DFT results

PBE run on Ag2CdTiO4 (P-3m1) finished: electronic density of states near the Fermi level (within about 0.4 eV) = 0.709 states/eV per atom
PBE run on WC-type NTa, neutral interstitial O, calculated in a cell of 36 atoms finished: electronic density of states near the Fermi level (within about 0.4 eV) = 0.044 states/eV per atom
r2SCAN run on orthorhombic ordered Ta₀.₅Nb₀.₅C (Pmma), neutral antisite Nb on the Ta sublattice, calculated in a cell of 32 atoms finished: electronic density of states near the Fermi level (within about 0.4 eV) = 0.370 states/eV per atom
GFN1-xTB (tight binding) run on monoclinic C₃Si₁₃ (Pm), neutral vacancy on the Si sublattice (site 4 of 13), calculated in a cell of 32 atoms finished: electronic density of states near the Fermi level (within about 0.4 eV) = 0.215 states/eV per atom
rSCAN run on trigonal MoSe₃TaTe (P3m1), Sb replacing Te, 1-in-4 replacement finished: electronic density of states near the Fermi level (within about 0.4 eV) = 0.353 states/eV per atom
PBEsol run on orthorhombic Se (Cmmm) finished: electronic density of states near the Fermi level (within about 0.4 eV) = 0.546 states/eV per atom
r2SCAN run on tetragonal Co₂Cu (I4/mmm), neutral antisite Cu on the Co sublattice, calculated in a cell of 27 atoms finished: electronic density of states near the Fermi level (within about 0.4 eV) = 0.744 states/eV per atom, spin polarization ratio near the Fermi energy = -61.26 %, total spin magnetic moment of the cell = 30.41 μB, largest on-site spin moment = 1.908 μB
PBEsol run on CoSi2 (R-3m), under -2.25% of biaxial strain in the (111) plane finished: electronic density of states near the Fermi level (within about 0.4 eV) = 0.341 states/eV per atom
rev-vdW-DF2 run on hexagonal WC (P-6m2), under +0.5% of biaxial strain in the (0001) plane finished: electronic density of states near the Fermi level (within about 0.4 eV) = 0.159 states/eV per atom
PBEsol run on rhombohedral In₃O₆Ti (R3) (remark: doubtful) finished: electronic density of states near the Fermi level (within about 0.4 eV) = 0.280 states/eV per atom, spin polarization ratio near the Fermi energy = 34.67 %
PBE run on hexagonal Se₂Ta (P6₃/mmc) (remark: doubtful) finished: electronic density of states near the Fermi level (within about 0.4 eV) = 0.642 states/eV per atom
PBE run on monoclinic Al₄N₂PSb (Pm), neutral antisite P on the Sb sublattice, calculated in a cell of 32 atoms finished: electronic density of states near the Fermi level (within about 0.4 eV) = 0.114 states/eV per atom
r2SCAN run on tetragonal BiIn (P4/nmm), with +0.5% equibiaxial strain applied parallel to (001) finished: electronic density of states near the Fermi level (within about 0.4 eV) = 0.329 states/eV per atom
r2SCAN+rVV10 run on cubic ordered IrAl₀.₇₅Ga₀.₂₅ (Im3̄m) (remark: doubtful) finished: electronic density of states near the Fermi level (within about 0.4 eV) = 0.257 states/eV per atom
PBE run on tetragonal Ge₂NiPd₂Ru (P4̄m2), Mn replacing Ru, 1-in-4 replacement finished: electronic density of states near the Fermi level (within about 0.4 eV) = 0.597 states/eV per atom, spin polarization ratio near the Fermi energy = -15.22 %, total spin magnetic moment of the cell = 4.311 μB, largest on-site spin moment = 3.282 μB
r2SCAN run on PtSe₂Te₂Ti, Cl replacing Te (next to 3 Ti) in a sheet, 1-in-8 replacement finished: electronic density of states near the Fermi level (within about 0.4 eV) = 0.450 states/eV per atom
AM05 run on orthorhombic NbS₄Ti (Cmmm), Cl replacing S (next to 2 Nb and 1 Ti), 1-in-16 replacement finished: electronic density of states near the Fermi level (within about 0.4 eV) = 0.423 states/eV per atom
PBEsol run on ThRu2Ge2 (I4/mmm), neutral Ru vacancy, 25-atom cell finished: electronic density of states near the Fermi level (within about 0.4 eV) = 0.551 states/eV per atom
PBE+D3(BJ) run on trigonal ordered TaSe₁.₅S₀.₅ (P3m1) finished: electronic density of states near the Fermi level (within about 0.4 eV) = 0.469 states/eV per atom
PBE run on fluorite-type NbH2 (Fm-3m), C substituting for H, 1 in 16 finished: electronic density of states near the Fermi level (within about 0.4 eV) = 0.422 states/eV per atom
PBEsol run on orthorhombic ordered RuP₀.₅Sb₀.₅ (Pmn2₁), Se replacing P, 12.5% Se-doped (remark: doubtful: the average over energy may be far from the value at the Fermi level itself, and can even change the other way) finished: electronic density of states near the Fermi level (within about 0.4 eV) = 0.619 states/eV per atom
PBEsol run on monoclinic MoN₅Ti₄ (C2/m) finished: electronic density of states near the Fermi level (within about 0.4 eV) = 0.404 states/eV per atom
GFN1-xTB (tight binding) run on trigonal ordered Si₀.₅Ge₀.₃₇₅Sn₀.₁₂₅ (P3m1) finished: electronic density of states near the Fermi level (within about 0.4 eV) = 0.144 states/eV per atom
rev-vdW-DF2 run on TaNbS4 (P-6m2), neutral C interstitial, 24-atom cell (remark: doubtful) finished: electronic density of states near the Fermi level (within about 0.4 eV) = 0.537 states/eV per atom